| compound | symmetry | system | method | remark | result |
|---|---|---|---|---|---|
| a-InGaZnO (In:Ga:Zn = 2:1:2) | - | O atom (bonded to 3 In and 1 Zn; 3.04 Å from the defect) at interstitial H (charge -1; as a hydroxyl; nearest metals In at 2.6 Å, Zn at 2.7 Å, In at 2.7 Å, In at 2.7 Å and In at 2.8 Å) | r²SCAN | not checked against measurements; a learned potential made the glass; it may ionize in a larger cell; metals trap two of the electrons, and in HSE06 such forms are almost never as stable as charge +1; includes a lasting rearrangement of the glass; without the cell's charged background, about 0.2 eV higher per unit of positive charge; with the core hole its sign may differ | initial-state O 1s core-level binding energy shift relative to the O average in the defect-free film -0.03 eV; initial-state contribution to the O 1s binding energy shift, referenced to the same atom with no defect present 0.02 eV |
| bare Mo(110) | - | Cl atom (in Cl2Mo; bonded to Mo, and to 2 Mo of the surface) of the adsorbed product of the step MoCl3* → MoCl2* + Cl* (earlier: MoCl5 dissociates at its bond to Cl, then the fragment gives Cl to the face), coverage 0.89 per nm² | PBEsol ΔSCF on r²SCAN+rVV10 geometries | its lab check passed, but had no case like this; the product may have lower forms | Cl 2p3/2 core-level binding energy relative to E_F (calibrated against one experimental peak) 199.57 eV |
| a-InGaZnO (In:Ga:Zn = 2:3:1) | - | O atom (bonded to 1 In and 2 Ga; to 1 In, 2 Ga and 1 Zn without the defect; 3.84 Å from the defect) at interstitial H (charge -1; as a hydroxyl; nearest metals Ga at 2.5 Å, In at 2.5 Å, Ga at 2.6 Å, Ga at 3.0 Å and Ga at 3.0 Å) | HSE06 on r²SCAN geometries | such values missed their lab check; a learned potential made the glass; it may ionize in a larger cell; metals trap two of the electrons, and in HSE06 such forms are almost never as stable as charge +1 | ¹⁷O quadrupole coupling C_Q (eQV_zz/h) 4.56 MHz |
| SiF2 adsorbed on α-cristobalite SiO2(101) with 2.4 OSiMe3 and 2.4 OH per nm² | - | coverage 0.61 per nm², reacted: SiCH3F2 (with CH3 from the surface, on Si) | HSE06-D3//r²SCAN+rVV10 | not checked against measurements; one of several forms of this termination; other products may be lower | adsorption energy of the reacted state relative to the gas-phase molecule (negative if exothermic) -1.75 eV |
| pristine TiN (100) facet | - | surface Ti atom (bonded to 5 N, and to N of the adsorbate; level with the adsorbate-free surface's top heavy atom; one of 3 alike) beside adsorbed atomic N, adsorbed at a surface density of 0.86 × 10¹⁴ per cm² | r²SCAN ΔSCF on r²SCAN+rVV10 geometries | its lab check passed, but had no case like this; a bond of the surface opens | ΔBE(Ti 2p3/2) vs. the substrate peak 0.19 eV; initial-state contribution to the Ti 2p3/2 core-level shift relative to the substrate peak 0.17 eV; screening component of the substrate-referenced titanium 2p3/2 binding-energy shift 0.02 eV |
| strained Si0.5Ge0.5(001)-(2×1):H, lattice-matched in plane to Si (−2.0%), with the reaction site excluded from the H coverage | - | reaction SiH2Cl2(g) → SiH2Cl* + Cl* (dissociative adsorption) at the two atoms of one dimer (bare Ge and bare Ge), surface supercell of 2.36 nm² | transition-state theory on HSE06-D3(BJ)//r²SCAN+rVV10 with a ωB97M-V cluster correction | r2SCAN+rVV10 missed its lab check on barriers; one random arrangement of the alloy | log rate (base 10, s⁻¹ per free site) with the gas at 1 Torr as the initial state, at 400 °C 0.8; log rate (base 10, s⁻¹ per free site) with the gas at 1 Torr as the initial state, at 600 °C 1.0; log rate (base 10, s⁻¹ per free site) with the gas at 1 Torr as the initial state, at 800 °C 1.2; log rate (base 10, s⁻¹ per free site) with the gas at 1 Torr as the initial state, at 1000 °C 1.3; log10 of the rate constant in s⁻¹ from the adsorbed state at 400 °C 7.7; log10 of the rate constant in s⁻¹ from the adsorbed state at 600 °C 8.6 |
| the gas-phase dissociative electron attachment e⁻ + CoOI → CoO + I⁻ | - | - | B2GP-PLYP-D3(BJ)//ωB97X-D3(BJ) | not checked against measurements; spin-contaminated | minimum energy thermochemically required for the reaction at 0 K 0.61 eV |
| gas-phase reaction WCl5 + Si(OCH3)(OSiH3)3 → W(CH3O)Cl4 + SiCl(OSiH3)3 | - | second reactant: a molecular model of a methoxy group; surface modeled: silica | PW6B95-D3(BJ)//ωB97X-D3(BJ) | not checked against measurements; strong spin-orbit coupling is left out | Δ‡H at 298 K (doublet PES, referenced to separated reactants) 9.5 kJ mol⁻¹ |
| heavily As-doped Si3Ge (P-4m2) with 3.12% substitution on the Ge sublattice (3.8×10²⁰ cm⁻³) | - | ordered alloy supercell, periodic charge-neutral doping, pristine r2SCAN lattice constants, SOC not included | TASK on r²SCAN geometries | the same calculation in HSE06 missed its lab check; the sampled k-points may miss some valleys | ε_F − ε_v 1.035 eV; optical effective mass of the conduction electrons 0.427 m0; unscreened plasma energy ħω_p 1.10 eV |
| RuSi | Pm-3m | free-standing 1.02 nm thick (100) film, 7 atomic layers, both faces Si-terminated | RPBE on rescaled r²SCAN geometries | not checked against measurements | excess energy with respect to bulk at 0 K with diamond-cubic silicon as the reference for surplus atoms 0.298 eV atom⁻¹; surface energy per nominal area at 0 K (excess atoms referenced to diamond-cubic Si) 1.93 J/m^2 |
| TS of the ligand exchange Ir(CH2CHCH2)(CO)3(g) + AlH3(g) → IrH(CO)3(g) + AlH2(CH2CHCH2)(g) | - | singlet-state reaction | ωB97X-D3(BJ) | - | breaking Ir–C bond length 2.16 Å; Mayer bond order for the Ir-C bond being cleaved 1.00; breaking Al–H bond length 1.59 Å; Mayer bond order for the Al-H bond being cleaved 0.93; forming Ir–H bond length 3.27 Å; Mayer bond order of the developing iridium–hydrogen bond 0.02 |
| atomic Cl adsorbed on bare rutile SnO2(110) | - | coverage 0.78 per nm² | r²SCAN+rVV10 | - | deformation energy of the substrate 0.69 eV; interaction energy of the strained adsorbate and surface in the distortion/interaction analysis -2.41 eV; dispersion component of the adsorption energy from the nonlocal correlation functional -0.18 eV; change in vibrational zero-point energy (ZPE) due to adsorption 0.03 eV; highest adsorbate harmonic frequency 278 cm^-1 |
| amorphous InGaZnO4 of low density (5.24 g/cm³) | - | O atom (bonded to 1 In, 1 Ga and 1 Zn; 3.32 Å from the defect) at an O vacancy holding one H (charge -1; as H on metal; the missing O was bonded to 2 In and 2 Zn; nearest metals In at 1.7 Å, Zn at 1.8 Å, In at 2.1 Å, Zn at 2.3 Å and Ga at 3.4 Å) | HSE06 on r²SCAN geometries | such values missed their lab check; a learned potential made the glass; it may ionize in a larger cell; metals trap two of the electrons, and in HSE06 such forms are almost never as stable as charge +1 | ¹⁷O quadrupole coupling C_Q (eQV_zz/h) -5.11 MHz |
| zincite (ZnO) | - | vacancy–gallium complex (V_Zn–Ga_Zn), charge +1, spin 1, about Cs symmetry, nucleus: O with 4 Zn at 1.96 to 1.98 Å, 3.02 Å from the atom with the most spin, mean of 2 alike | r²SCAN on HSE06 geometries | - | C_Q(¹⁷O) -0.68 MHz; Voronoi atomic spin population ρ 0.041 electrons |
| 4-layer stack of BN in Ab Bc Cb Bc stacking | - | stacking listed bottom to top, anions in uppercase | r²SCAN+rVV10 | - | lattice constant (fixed at the monolayer value) 2.498 Å |
| outward H diffusion at Cu(111) | - | the most weakly bound atom of an adsorbed layer of 15.8 H atoms/nm² (8 per cell), with the others left on the surface, from its most stable site 2.15 to 4.3 Å deep to that up to 2.15 Å deep, no tunneling | RPBE + harmonic transition-state theory on rescaled rev-vdW-DF2 geometries and vibrations | not checked against measurements; the saddle leads to a state with another adatom moved | log₁₀ rate constant (s⁻¹) at 200 °C 10.6; log₁₀ rate constant (s⁻¹) at 300 °C 11.0; log₁₀ rate constant (s⁻¹) at 400 °C 11.3 |
| defect complex of an oxygen vacancy and an added hydrogen atom near the a-SiO2/a-InGaZnO4 heterointerface (model 2) | - | 1.7 Å deep in a-SiO2, measured from interface 1 | HISS | one site in one model; includes a wider rearrangement of the stack; the passivant doesn't stay bonded at the defect; an unsure charge correction; not checked against measurements | H binding energy with E_F at the valence band edge of a-InGaZnO4 (free-atom reference, positive = bound) 6.32 eV; H binding energy with E_F at midgap of a-InGaZnO4 (free-atom reference, positive = bound) 4.55 eV |
| cubic SrTiO3 | Pm-3m | In on Ti's site | DD-RSH-CAM | this charge state isn't settled | nearest-neighbour In–O distance, charge state +1 1.99 Å; off-center distance of the In dopant, charge state +1 0.20 Å; nearest-neighbour In–O distance, charge state 0 2.08 Å; off-center distance of the In dopant, charge state 0 0.04 Å; nearest-neighbour In–O distance, charge state -1 2.09 Å; off-center distance of the In dopant, charge state -1 0.00 Å |
| Ti5Si3 | No. 193 | vacancy-assisted ruthenium migration, Ti-site species + V_Ti pair, chemical-potential range cut off by elemental precipitation or spontaneous vacancies, stability against other compounds not imposed | optB86b-vdW on r²SCAN geometries | the same calculation in r2SCAN missed its lab check; diffusion in real samples may be far faster | activation energy for diffusion including vacancy formation in the titanium-rich limit 5.63 eV; activation energy for diffusion including vacancy formation in the silicon-rich limit 4.39 eV |
| gas-phase dissociative electron attachment e⁻ + InH(OiPr) → InH + OiPr⁻ | - | - | ωB97M-V//ωB97X-D3(BJ) | not checked against measurements | minimum energy thermochemically required for the reaction at 0 K 0.14 eV |
| oxygen vacancy in amorphous indium–zinc oxide (In:Zn atomic ratio 1:1) | - | realization no. 2 of the 162-atom cell | HISS | a learned potential made the glass; not checked against measurements; the highest saddle's energy is only estimated | minimax barrier for long-range diffusion starting at the lowest-energy site, charge state +2 1.41 eV |
| HfCp(NMe2)3 adsorbed on Si(100)-(2×1), with one H on each dimer atom | - | coverage 0.85 per nm², intact | r²SCAN+rVV10 | not checked against measurements | electronic adsorption energy ΔE_ads, exothermic negative -0.65 eV |
| one gold atom on free-standing graphene with a six-atom hole (one ring) whose 6 rim atoms each carry one hydrogen atom | - | adsorption site, 72-atom periodic sheet | r²SCAN+rVV10 | - | E_vac − E_F on the atom's side 4.54 eV |
| 4H-SiC | - | tungsten-on-silicon substitution (W_Si), 4H polytype, charge 0, spin 1, on the quasi-cubic site of Si, about C3v symmetry | HSE06 | - | net spin magnetization summed over all C sites 0.29 electrons; net spin magnetization summed over all Si sites 0.30 electrons; net spin magnetization summed over all W sites 1.41 electrons |